DFT results

- hydrogen in tungsten with a vacancy concentration of 11 ppm at 480 °C: DFT-PBE E_m 0.159 eV, trap binding energy 1.29 eV
- H in Cu with 100 ppm Ti at 300 °C: DFT-PBE E_m 0.355 eV, trap binding energy 0.177 eV